Calculated properties

Task: estimate the HSE06@PBE result for In2GaAlSe6 [Cm].
Answer: calculated Eg (direct) 1.219 eV

Q: What does GGA-PBE give for the scandium lead tantalum oxide ScPb2TaO6 [Amm2] (-2% biaxial strain in the (001) plane)?
A: The strain energy is 9.129 meV atom⁻¹ and the average in-plane normal stress (+ tensile, − compressive) is -5.280 GPa.

Q: What does GGA-PBE give for the hafnium vanadium palladium silicide Hf2V2Pd4Si7 [I4/mmm]?
A: The E_form is -0.5 eV per atom.

Task: estimate the SevenNet-l3i5 (machine-learned potential) result for the nickel silicide NiSi2 [Fm-3m] (+0.75% shear strain between [001] and [110]).
Answer: min. optical phonon freq. at Γ (imag. as negative) 262.5 cm⁻¹

Task: estimate the GGA-PBEsol result for the indium gallium arsenide InGa2As3 [P3m1].
Answer: E_form -0.2 eV per atom

Task: estimate the DFT-LDA result for the gallium aluminum antimonide Ga2AlSb3 [P3m1].
Answer: shear modulus (VRH average) 32.07 GPa, Hill Young's modulus EH 80.80 GPa, elastic modulus C11 104.6 GPa, elastic modulus C12 34.92 GPa and elastic modulus C13 28.67 GPa

Q: What does GGA-PBE give for the aluminum hafnium vanadium oxide AlHf2VO8 [I-4] (+1.2% biaxial strain in the (001) plane)?
A: The strain energy is 4.160 meV atom⁻¹ and the average in-plane normal stress (+ tensile, − compressive) is 5.210 GPa.

Q: What does r²SCAN give for the nickel vanadium tantalum oxide Ni2V2Ta2O9 [P-3c1]?
A: The maximum site-projected spin moment is 2.480 Bohr magnetons.